Calculated properties

At the HSE06+D3 level, Cd2Cl7Cs3 (I4/mmm, No. 139) shows a total magnetic moment per atom of 0.00 Bohr magnetons per atom. According to r²SCAN, BiMg2Pt2Sb (R3m, No. 160) has a total magnetic moment per atom of 0.00 Bohr magnetons per atom. At the r2SCAN+rVV10 level, scheelite GeHfO4 shows a total magnetic moment per atom of 0.00 Bohr magnetons per atom. According to r²SCAN, CdCl4Na2 (Pbam, No. 55) has a total magnetic moment per atom of 0.00 Bohr magnetons per atom. According to r2SCAN+rVV10, Au2Zr (I4/mmm, No. 139) has a total magnetic moment per atom of 0.00 Bohr magnetons per atom. At the HSE level, LuSF (R-3m) shows a total magnetic moment per atom of 0.00 Bohr magnetons per atom. According to GGA-PBE, As4CsTh3 (R-3m, No. 166) has a total magnetic moment per atom of 0.00 Bohr magnetons per atom. According to r2SCAN+rVV10, Br2S2Ta (P-1, No. 2) has a total magnetic moment per atom of 0.00 Bohr magnetons per atom. According to r²SCAN, B4Cr2V (Immm, No. 71) has a total magnetic moment per atom of 0.00 Bohr magnetons per atom. According to r²SCAN, Cu11Mg3Al19Te37 (P1) has a total magnetic moment per atom of 0.00 Bohr magnetons per atom. According to vdW-DF-cx, F5I (P4, No. 75) has a total magnetic moment per atom of 0.00 Bohr magnetons per atom. According to r²SCAN, In8O8Pt (Fm-3m, No. 225) has a total magnetic moment per atom of 0.00 Bohr magnetons per atom. According to r2SCAN+rVV10, F14PdSb2 (P-1, No. 2) has a total magnetic moment per atom of 0.00 Bohr magnetons per atom. According to r²SCAN, DyRhSi (Pnma) (remark: 4f moments left out) has a total magnetic moment per atom of 0.00 Bohr magnetons per atom. At the GGA-PBE level, LiPbPd2 (Fm-3m, No. 225) shows a total magnetic moment per atom of 0.00 Bohr magnetons per atom. According to r²SCAN, CuLaSn (P-6m2, No. 187) has a total magnetic moment per atom of 0.00 Bohr magnetons per atom.